When V_Mg× (site 2 of 3) in Mg5ZnS6 (C2/m) (supercell of 24 atoms) is calculated with DFT-PBEsol, the calculated maximum gap around the Fermi energy is 1.789 eV and the calculated E_LUMO − E_HOMO is 0.000 eV.
We ran RPBE on Hf2SnSiO8 (I-4m2) and found that its calculated maximum gap around the Fermi energy is 3.457 eV and its calculated E_LUMO − E_HOMO is 3.457 eV.